DFT results

* wolframite-type NiMoO4 [P2/c], -0.8% uniaxial strain along [010]: DFT (r2SCAN) magnetic moment 0.33 μB per atom
* Ba1 Cd1 O2 [P4/mmm]: DFT (r2SCAN) c13 59.45 GPa, c33 169.6 GPa, c44 42.81 GPa, Poisson's ratio (Hill) 0.304, longitudinal sound speed in the polycrystalline material 4.706 km s⁻¹, transverse wave speed cT in a polycrystalline solid 2.497 km s⁻¹
* Zn3Si2GeP6 [C2]: DFT (r2SCAN) electron band mass 0.22 m_e
* L12 NbRu3, +2.4% uniaxial strain parallel to [110]: SCAN N(E) within ~0.2 eV of EF 1.105 states/eV per atom, average Fermi velocity 4.710 10⁵ m/s
* Al2 O6 Pb1 Sn1 [P4/mmm]: DFT (r2SCAN) E_form -2.09 eV/atom
* Cu4Hg2SiGeS4Se4 [P1], -2.4% biaxial strain in the (010) plane, other dimensions held: hybrid DFT (HSE06) calculated lowest direct bandgap 1.221 eV, mean in-plane stress σ∥ (positive = tensile) -4.289 GPa
* Hg3 N4 W1 [I-42m]: hybrid DFT (HSE06) calculated energy gap 0.78 eV
* Pt2 S1 Se5 V1 [P3m1], FM ordering: rVV10 cell volume per atom 21.3 Å³/atom
* Pd1 Ru1 Sb1 [F-43m]: hybrid DFT (HSE06) calculated energy gap 0.00 eV
* T′-type La3Ni2O6, under an applied pressure of 8 GPa: DFT (r2SCAN) calculated energy gap 0.00 eV
* Au2 Pd6 Re1 [C2/m], (010) biaxial strain, ε = +1%: TPSS reflectivity at 589 nm 68.91 %, n(589 nm) 2.830, extinction coefficient k at 589 nm 4.662, n(193 nm) 1.102, extinction coefficient k at 193 nm 1.624
* C10H18 [P21/c], under an applied pressure of 1 GPa: rVV10 calculated lowest direct bandgap 6.172 eV